Calculated properties

crystal, case, functional, remark, quadrupole coupling C_Q of ¹⁷O [MHz], field-gradient asymmetry η
InGaZnO4 in the amorphous state, "O atom (bonded to 1 In, 1 Ga and 1 Zn; 2.84 Å from the defect) at an O vacancy (charge 0; the missing O was bonded to 1 In, 2 Ga and 1 Zn; nearest metals Ga at 1.5 Å, Ga at 1.7 Å, Zn at 2.2 Å, In at 2.4 Å and Ga at 3.5 Å)", DFT-r2SCAN, such values missed their lab check; a learned potential made the glass, 5.46, 0.60